SrCr2PaO8 (I-4m2)
functional: r²SCAN+U
mean Bader charge (Sr): 1.65 e
mean Bader charge (Cr): 2.07 e
mean Bader charge (Pa): 3.03 e
mean Bader charge (O): -1.10 e

Zr4PtGa (P4/mcc)
functional: DFT-r2SCAN
mean Bader charge (Zr): 0.87 e
mean Bader charge (Pt): -1.91 e
mean Bader charge (Ga): -1.57 e

Na4SnSi2Se6 (C2)
functional: DFT-r2SCAN
mean Bader charge (Na): 0.86 e
mean Bader charge (Sn): 0.97 e
mean Bader charge (Si): 1.68 e
mean Bader charge (Se): -1.29 e

Pb2(SO4)F2 (C2/c)
functional: DFT-r2SCAN
mean Bader charge (Pb): 1.61 e
mean Bader charge (S): 4.06 e
mean Bader charge (O): -1.42 e
mean Bader charge (F): -0.80 e